Within r2SCAN, lithium scandium bromide (Li₃ScBr₆) (space group C2) is found to have a theoretical density of 3.61 g/cm^3, a decomposition energy ΔE_d (compound minus competing phases) of 21 meV/atom and a cohesive energy per atom of 3.49 eV/atom.

Within PBE, BaCu₂ (space group P6/mmm) is found to have a theoretical density of 5.82 g/cm^3, a decomposition energy ΔE_d (compound minus competing phases) of 21 meV/atom, a cohesive energy per atom of 3.01 eV/atom and a DOS at the Fermi level of 0.45 per eV per atom.

Within r2SCAN, Sr3SnSe4 (space group Pmm2) is found to have a theoretical density of 4.77 g/cm^3, a decomposition energy ΔE_d (compound minus competing phases) of 18 meV/atom and a cohesive energy per atom of 4.22 eV/atom.

LiAsClF₅ (space group P1) was studied in r²SCAN+rVV10, where its theoretical density equals 3.18 g/cm^3, its decomposition energy ΔE_d (compound minus competing phases) equals 50 meV/atom and its cohesive energy per atom equals 3.62 eV/atom.

Within r2SCAN, Gd₄RuP₃ (space group Pm3̄m) is found to have a theoretical density of 7.32 g/cm^3, a decomposition energy ΔE_d (compound minus competing phases) of 260 meV/atom, a cohesive energy per atom of 5.21 eV/atom and a DOS at the Fermi level of 0.62 per eV per atom.

Within r2SCAN, KYO₂ (space group R3̄m) is found to have a theoretical density of 4.15 g/cm^3, a decomposition energy ΔE_d (compound minus competing phases) of -142 meV/atom and a cohesive energy per atom of 5.67 eV/atom.

β-LiAsSe₂ was studied in r²SCAN+rVV10, where its theoretical density equals 4.54 g/cm^3, its decomposition energy ΔE_d (compound minus competing phases) equals -22 meV/atom and its cohesive energy per atom equals 3.16 eV/atom.

Within r2SCAN, tantalum borate (TaBO₄) (space group I4₁/amd) is found to have a theoretical density of 8.00 g/cm^3, a decomposition energy ΔE_d (compound minus competing phases) of -68 meV/atom and a cohesive energy per atom of 7.18 eV/atom. In the lab, it shows a density of 7.86 g/cm³ (behierite).

Within r2SCAN, strontium tetraborate (SrB₄O₇) (space group Pmn2₁) is found to have a theoretical density of 4.01 g/cm^3 and a cohesive energy per atom of 6.69 eV/atom. In experiments on it, the density is 4.01 g/cm³ (orthorhombic, single crystal).

Zr3Sn8O22 (space group C2/m) was studied in r2SCAN, where its theoretical density equals 6.52 g/cm^3 and its cohesive energy per atom equals 5.51 eV/atom.

Within r²SCAN+rVV10, CuZn₂AlTe₄ (space group Pnma) is found to have a theoretical density of 5.44 g/cm^3, a decomposition energy ΔE_d (compound minus competing phases) of 41 meV/atom and a cohesive energy per atom of 3.08 eV/atom.

Within r2SCAN, La₂MoO₆ (space group I4̄2m) is found to have a theoretical density of 5.23 g/cm^3, a decomposition energy ΔE_d (compound minus competing phases) of 84 meV/atom and a cohesive energy per atom of 6.49 eV/atom.